Computed values

## hydroxylated monoclinic HfO2(-111), with 2.3 terminal OH and 2.3 bridging OH per nm², reaction [C4H9S]* + MoO2Cl2 → Cl* + [C4H9S]MoO2Cl* at a full inhibitor layer of butanethiol (bound by BuSH + OH* → C4H9S* + H2O; 3.8 per nm²), less one molecule per cell,, 1.31 nm² cell, gas at 10 Pa
transition-state theory on r²SCAN+rVV10 results
remark: not checked against measurements; from a constrained structure, not a true saddle; with estimated vibrations
Arrhenius activation energy of the reaction from the adsorbed state (400 °C): 0.85 eV
log10 of the prefactor of the reaction from the adsorbed state in s⁻¹ (400 °C): 13.2
log10 of the rate constant of the reaction from the adsorbed state in s⁻¹ (400 °C): 6.9
log10 of the forward rate per site in s⁻¹, ignoring the reverse reaction (400 °C): 4.2

## TiN(111), with a full layer of O in the places of the next N, and H on one O in three, carrying the product of O-H* + WCl5 → O-WCl4* + HCl, reaction WCl4* + H2 → WHCl3* + HCl, 0.93 nm² cell, gas at 10 Pa
transition-state theory on optB88-vdW//r²SCAN+rVV10 results
remark: not checked against measurements; a lower path may exist; the precursor's own reaction is doubtful
Arrhenius activation energy of the reaction from the adsorbed state (250 °C): 0.98 eV
log10 of the rate constant of the reaction from the adsorbed state in s⁻¹ (250 °C): 3.4
log10 of the reverse rate constant in s⁻¹ (250 °C): 12.3
log10 of the reaction probability per collision (250 °C): -13.5

## α-cristobalite SiO₂(101) slab terminated with chlorine at 4.9 atoms/nm², reaction Cl* + Hf(MeCp)2Me(OMe) → OMe* + Hf(MeCp)2MeCl (Hf(MeCp)2Me(OMe) = methoxo(methyl)bis(methylcyclopentadienyl)hafnium), surface cell area 1.63 nm², p = 10 Pa
transition-state theory on optB88-vdW//r²SCAN+rVV10 results
remark: r2SCAN+rVV10 missed its lab check on sticking probabilities; a higher saddle may lie on the way; an unconfirmed saddle; from a constrained structure, not a true saddle
Arrhenius activation energy of the reaction from the adsorbed state (250 °C): 0.91 eV
log10 of the rate constant of the reaction from the adsorbed state in s⁻¹ (250 °C): 1.4
log10 of the reverse rate constant in s⁻¹ (250 °C): -1.8
log10 of the reaction probability per collision (250 °C): -9.5